Simulation summary

ordered LaIr2In0.5Ga1.5 [P-4m2, No. 115] | OFR2 | DOS near EF (about ±0.4 eV): 0.482 states/eV per atom
Fe-Ni-Al compound Fe3Ni4Al [I4/mmm, No. 139] | GGA-PBEsol | calculated VBM–CBM gap: 0.0 eV
Cu3O2S3Sr2 [Imm2, No. 44] | MACE-MPA-0 (machine-learned potential) | atomic volume: 18 Å³/atom
C2NTaZr2 [P3m1, No. 156] | SevenNet-0 (machine-learned potential) | bulk modulus K: 263 GPa
ordered Mg0.375Cd0.125Zn0.5O [C2, No. 5] | r²SCAN | E_form: -2.0 eV per atom
Ti-Ru-Ni-Al compound Ti2Ru2NiAl [P3m1, No. 156], neutral vacancy on the aluminum sublattice, 36-atom cell | HSE03 | DOS near EF (about ±0.4 eV): 0.536 states/eV per atom
Rh2AsSb [P21/c], (001) surface, 11.5 Å film | GGA-PBEsol | E_vac − EF: 4.7 eV
Hg2Zn6S5Se3 [P3m1], Te substituting for S (site 4 of 5), 1 in 15 | r²SCAN | substitution energy: 1.0 eV
Co4Ge2Si2Zr3 [Immm, No. 71], neutral cobalt-on-germanium antisite, 33-atom cell, from the pure elements | r²SCAN | defect formation energy: 2.2 eV
Ca-Ag-In compound CaAg2In [Fm-3m, No. 225], (110) surface plane, 9.8 Å film | HSEsol (remark: doubtful: it includes the strain energy of another functional's geometry) | surface energy per unit area: 0.8 J m⁻²
Fe2CrCSn [P4/mmm], neutral Fe-on-Cr antisite, 30-atom cell, from the pure elements | r²SCAN | defect formation energy: 0.3 eV
manganese zirconium tungsten oxide Mn2ZrWO8 [Cmmm, No. 65], (100) surface plane, 9.7 Å film | PBEsol+DMFT (remark: not the ground state) | highest long-lived on-site d-electron moment in the paramagnetic (PM) phase: 4.747 Bohr magnetons | maximum equal-time d-shell moment: 4.774 Bohr magnetons